Computed values

BaHg (Pm3̄m)
functional: r2SCAN meta-GGA
n(Ba 5p) per atom summed over filled states: 6.0
occupied Ba 5p band center relative to the Fermi level: -14.30 eV
n(Hg 5d) per atom summed over filled states: 10
occupied Hg 5d band center relative to the Fermi level: -7.47 eV